Computed values

Ga7AlAs8 (F-43m), point defect La_Ga, ordered alloy, Wyckoff position 4a, coordinated by 4 As at an average distance of 2.46 Å by DD-RSH-CAM (remark: this charge state isn't settled) → La–As nearest-neighbour bond length for charge +1 2.79 Å, La dopant offset from the lattice site at q = +1 1.04 Å